First-principles data

formula  space group  case  measured  method  result
calcium antimonide (CaSb2)  Cmcm  (100) surface plane, 11.4 Å thick  -  GGA-PBEsol  density of states within about 0.2 eV of the Fermi level 0.469 states/eV per atom
tantalum tungsten sulfide (TaWS4)  P-6m2  P dopant on a S site (P_S) (next to 3 Ta), 6.25% P-doped, under +1% (0001) epitaxial strain  -  PBE+D3(BJ)  lattice constant a 3.260 Å; lattice constant c 11.98 Å; mean distance from the doped site to its 3 nearest neighbours 2.455 Å; change in volume per atom -0.184 %
GeBiSbTe4  P2_1/m  isolated sheet, 2-layer-thick film  bulk GeBiSbTe4 (trigonal, R-3m): band gap 0.2 eV  HSE06@PBE  calculated band gap 0.76 eV
Heusler MnNi2Sb  Fm-3m  Al substituting for Ni, 1 in 16  -  MACE-MPA-0 (machine-learned potential)  substitution energy 1.12 eV